Calculated properties

RPBE gives K2Zn3P2Br2 (Ima2) (+1.5% shear strain between [001] and [100]) a directionally averaged hole effective mass (harmonic mean) of 1.199 m0.
PBE gives MoCrO6 (Pm) (remark: doubtful) a directionally averaged hole effective mass (harmonic mean) of 2.203 m0.
r2SCAN gives ordered Ti<sub>0.75</sub>Zr<sub>0.25</sub>O<sub>2</sub> (P-4m2) (remark: doubtful) a directionally averaged hole effective mass (harmonic mean) of 1.215 m0.
PBE+D3 gives Cs6CdZnBr10 (I-42m) (remark: doubtful) a directionally averaged hole effective mass (harmonic mean) of 2.725 m0.
mBJ predicts that Rb<sub>2</sub>KAsF<sub>6</sub> (Fm-3m) (in the Rb<sub>2</sub>KInF<sub>6</sub> lattice) has a directionally averaged hole effective mass (harmonic mean) of 3.073 m0.
r2SCAN gives BaHfTi2O7 (Imma) a directionally averaged hole effective mass (harmonic mean) of 0.714 m0.
PBEsol predicts that InSc<sub>2</sub>N<sub>3</sub> (P3m1) (in the InGa<sub>2</sub>N<sub>3</sub> lattice) (remark: doubtful) has a directionally averaged hole effective mass (harmonic mean) of 0.694 m0.
PBEsol predicts that AgAu<sub>3</sub>O<sub>2</sub> (R-3m) (under biaxial strain of +1.5% in the (0001) plane, other dimensions fixed) has a directionally averaged hole effective mass (harmonic mean) of 0.319 m0, an energy relative to the unstrained structure of 3.738 meV atom⁻¹ and a direction-averaged in-plane stress σ<sub>ip</sub> (positive for tension) of 2.228 GPa.
PBEsol gives Cs<sub>2</sub>Sn<sub>2</sub>Cl<sub>3</sub>I<sub>3</sub> (P-4m2) a directionally averaged hole effective mass (harmonic mean) of 0.090 m0.
PBE predicts that Ba<sub>2</sub>TiSnO<sub>6</sub> (P4/mmm) (+3% axial strain in the [110] direction) (remark: doubtful) has a directionally averaged hole effective mass (harmonic mean) of 1.184 m0.
GLLB-SC predicts that a nanosheet of MoO<sub>3</sub> (molybdenum(VI) oxide) (both in-plane lattice constants changed by -1.5%) has a directionally averaged hole effective mass (harmonic mean) of 1.269 m0.
PW91 predicts that Mg<sub>2</sub>Zn<sub>2</sub>S<sub>3</sub>Se (Amm2) (under biaxial strain of +2% in the (100) plane, other dimensions fixed) has a directionally averaged hole effective mass (harmonic mean) of 0.507 m0.
PBE predicts that Bi<sub>2</sub>FeAlO<sub>6</sub> (R-3) (-1% (0001) biaxial strain) (remark: doubtful) has a directionally averaged hole effective mass (harmonic mean) of 3.661 m0.
LDA gives CdMgSSe (Pmm2) a directionally averaged hole effective mass (harmonic mean) of 0.370 m0.
PBE+D3 gives SiO<sub>2</sub> (silica) (C2/c) (under biaxial strain of -2.25% in the (001) plane, other dimensions fixed) (remark: doubtful) a directionally averaged hole effective mass (harmonic mean) of 5.385 m0.
r2SCAN predicts that LuTa<sub>3</sub>O<sub>9</sub> (P2<sub>1</sub>/m) (under biaxial strain of -2.25% in the (100) plane, other dimensions fixed) (remark: doubtful) has a directionally averaged hole effective mass (harmonic mean) of 1.845 m0.